crystal  case  functional  remark  infrared intensity (per cell, field normal to the surface) [km/mol]
α-cristobalite SiO₂(101) with a single-silanol density of 4.9 nm⁻²  band of the bend of OH bonded to Si (mixed with the Si-O stretch of OH bonded to Si; motion of the slab's own bonds; 2 modes per cell) at the reacting site before the step O-H* + HfI4 → O-HfI3* + HI, 1.6 nm² supercell  GGA-PBEsol  not checked against measurements  23